TiNbAlC (titanium niobium aluminum carbide) (P-6m2, hexagonal), germanium substitutional on aluminum (next to 6 Al and 6 Ti), 1 in 8
functional: PBEsol
substitutional energy: -0.5 eV

HfO2 (P42/nmc), Si substituting for Hf, 1 in 8
functional: MACE-MPA-0 (machine-learned potential)
substitutional energy: 3.1 eV

GeBi2S2Te2, selenium substitutional on sulfur (6-fold site) in a sheet, 1 in 8
functional: revTPSS
remark: doubtful: it includes the strain energy of another functional's geometry
substitutional energy: 0.0 eV

TaNbVN3 (tantalum niobium vanadium nitride) (R3, rhombohedral), bismuth substitutional on tantalum, 1 in 4
functional: PBE
substitutional energy: 7.0 eV

SnSi2O6 (C2, monoclinic), aluminum substitutional on tin, 1 in 4
functional: PBEsol+D3(BJ)
remark: doubtful: it includes the strain energy of another functional's geometry
substitutional energy: -1.9 eV

Cd2GeSiO6 (R3, rhombohedral), antimony substitutional on silicon, 1 in 4
functional: r2SCAN+D3(BJ)
substitutional energy: 5.2 eV

InScO3 (indium scandium oxide) (R3c, rhombohedral), lead substitutional on indium, 1 in 8
functional: PBE
substitutional energy: 2.2 eV

Re3MoO12 (rhenium molybdenum oxide) (P4/mmm, tetragonal), nitrogen substitutional on oxygen (site 4 of 4), 1 in 24
functional: WC
remark: doubtful: it includes the strain energy of another functional's geometry
substitutional energy: 3.3 eV

MgCdZn6O8 (Cm), F substituting for O (site 2 of 6), 1 in 16
functional: PBEsol
substitutional energy: -0.1 eV

Sn3Si5 (P3m1), B substituting for Si (site 3 of 5), 1 in 20
functional: MACE-MPA-0 (machine-learned potential)
substitutional energy: 0.8 eV

SnSi2Ge3 (P3m1, trigonal), indium substitutional on silicon (site 2 of 2), 1 in 8
functional: PET-OMAD-S (machine-learned potential)
substitutional energy: 0.4 eV

HfSTe (P3m1, trigonal), phosphorus substitutional on sulfur, 1 in 9
functional: PBE+D3(BJ)
substitutional energy: 1.6 eV